First-principles data

With MACE-MPA-0 (machine-learned potential), we obtain for orthorhombic ordered Ta0.5Nb0.5Mo4 (space group Cmmm) (under biaxial strain of -1% in the (001) plane) a minimum optical phonon frequency ω_min at the Γ point (imaginary modes negative) of 111.5 cm-1.
Calculations on tetragonal Zr3ScAg4 (space group I4mm) with DFT (PBEsol) yield a N(E) within ~0.2 eV of EF of 0.624 states/eV per atom, a Hill-averaged shear modulus GH of 50.57 GPa, a VRH Young's modulus of 131.8 GPa, an elastic stiffness constant C11 of 191.1 GPa, an elastic stiffness constant C12 of 50.59 GPa and an elastic stiffness constant C13 of 92.96 GPa.
With r2SCAN meta-GGA, we obtain for Ti2MoRu (space group Fm-3m) a density of 8.114 g/cm3, a ⟨dNN⟩ of 2.690 Å, an a-axis length of 6.211 Å and an average Ru-site bond length (8 nearest neighbors) of 2.690 Å.
Calculations on orthorhombic VNb2TaC4 (space group Pmmm) with PET-MAD-S 1.6 (machine-learned potential) yield a bulk modulus K of 240 GPa.
With DFT-LDA, we obtain for RuIrGa2 (space group Fm-3m) an average volume per atom of 13.2 Å³ per atom.
Calculations on orthorhombic ordered Hf1.75Ti0.25N (space group Imm2) with r2SCAN meta-GGA yield a computed energy band gap of 0.00 eV.
Calculations on rhombohedral Hg4CdSeTe4 (space group R3m) with DFT (PBEsol) (remark: without LO-TO splitting) yield a highest Γ-point phonon frequency of 160 cm-1.
Calculations on monoclinic Y2InN (space group C2/m) with SOGGA yield a N(E) within ~0.4 eV of EF of 0.583 states/eV per atom.
With r2SCAN+D3(BJ), we obtain for 1T-TiSe2 (+3.6% uniaxial strain parallel to [11-20]) an a-axis length of 3.548 Å, a unit-cell parameter c of 5.973 Å, a density of 5.141 g/cm3, a ⟨dNN⟩ of 2.536 Å, a minimum first-shell distance around Ti of 2.536 Å and a d_max from Ti to its first coordination shell of 2.567 Å. Experimentally, unstrained TiSe2 (CdI2 type, P-3m1) has a = 3.54 Å. Experimentally, unstrained TiSe2 (hexagonal, P-3m1) has a density of 5.26 g/cm³.
With MACE-MPA-0+D3(BJ) (machine-learned potential), we obtain for rhombohedral Te3Se5O18 (space group R3) a Hill-averaged shear modulus GH of 17.47 GPa, a VRH Young's modulus of 46.24 GPa, a highest Gamma-point phonon wavenumber of the calculated cell of 766.0 cm-1, a mixing energy relative to Te4O9 and Se4O9 in the R-3 structure of 35.30 meV/atom and a νH of 0.323.
Calculations on tetragonal Na4OBrI (space group I4mm) with DD-r2SCANH yield a computed energy band gap of 5.00 eV.
With DFT-LDA, we obtain for NiB (space group Cmcm) (+6.75% shear strain between [100] and [010]) a N(E) within ~0.2 eV of EF of 0.285 states/eV per atom, an average band velocity magnitude at EF of 4.656 10⁵ m/s, a strain-induced change in total energy of 15.96 meV/atom and a shearing stress (τ) of 9.893 GPa.
With DFT-LDA, we obtain for orthorhombic Rb2PdSSe (space group Imm2) a formation energy from the elements of -0.98 eV/atom.
With DFT-LDA, we obtain for rhombohedral Ca2RhAl3 (space group R-3m) an average volume per atom of 18.6 Å³ per atom.
Calculations on SrAgCuSi2 (space group I-4m2) with r2SCAN meta-GGA yield a bulk resistivity × MFP, c direction of 11.04 10⁻¹⁶ Ω m².
Calculations on tetragonal YNi2Si2 (space group I4/mmm) (under biaxial strain of -1% in the (110) plane) with r2SCAN meta-GGA (remark: without LO-TO splitting) yield a highest Γ-point phonon frequency of 400 cm-1.